DFT results

formula & symmetry & case & theory & remark & result \\
\hline
wurtzite AlN & - & Ga$_{Al}$-V$_{Al}$ complex, spin-polarized, total moment 2 μB at charge state -1 and 1 μB at charge state -2 & HSE06 & such values missed their lab check & relaxation energy in charge state -1, from the equilibrium geometry of charge state -2 0.66 eV; S (q = -1, from the q = -2 geometry) 10; ħω_eff, charge state q = -1, along the -1/-2 configuration coordinate 54 meV; relaxation energy in charge state -2, from the equilibrium geometry of charge state -1 0.72 eV; S (q = -2, from the q = -1 geometry) 11; ħω_eff, charge state q = -2, along the -1/-2 configuration coordinate 58 meV \\
4H-SiC & - & vanadium-on-Si substitution paired with a C vacancy, on the hexagonal C and hexagonal Si sites, magnetic moment 1 μB in the +2 charge state and 2 μB in the +1 state, metastable configuration at charge +2 & r2SCAN & one charge would lose its carrier to a band; such values missed their lab check & relaxation energy in charge state +2, from the equilibrium geometry of charge state +1 0.30 eV; S (q = +2, from the q = +1 geometry) 5.6; ħω_eff, charge state q = +2, along the +2/+1 configuration coordinate 44 meV; relaxation energy in charge state +1, from the equilibrium geometry of charge state +2 0.33 eV; S (q = +1, from the q = +2 geometry) 6.0; ħω_eff, charge state q = +1, along the +2/+1 configuration coordinate 45 meV \\
monoclinic HfO2 & P21/c & Lu on Hf's site next to a vacancy of O, on the O site with 3 Hf neighbours at a mean 2.08 Å, net spin 1 μB at charge 0 and 0 μB at charge -1 & DD-r²SCAN & such values missed their lab check & relaxation energy in charge state 0, from the equilibrium geometry of charge state -1 1.00 eV; S (q = 0, from the q = -1 geometry) 31; ħω_eff, charge state q = 0, along the 0/-1 configuration coordinate 26 meV; relaxation energy in charge state -1, from the equilibrium geometry of charge state 0 0.95 eV; S (q = -1, from the q = 0 geometry) 30; ħω_eff, charge state q = -1, along the 0/-1 configuration coordinate 25 meV \\
diamond cubic Si & Fd-3m & In on Si's site next to Pt on Si's site, net spin 0 μB at charge +1 and 1 μB at charge 0 & HISS & such values missed their lab check & relaxation energy in charge state +1, from the equilibrium geometry of charge state 0 0.17 eV; S (q = +1, from the q = 0 geometry) 14; ħω_eff, charge state q = +1, along the +1/0 configuration coordinate 12 meV; relaxation energy in charge state 0, from the equilibrium geometry of charge state +1 0.18 eV; S (q = 0, from the q = +1 geometry) 15; ħω_eff, charge state q = 0, along the +1/0 configuration coordinate 12 meV \\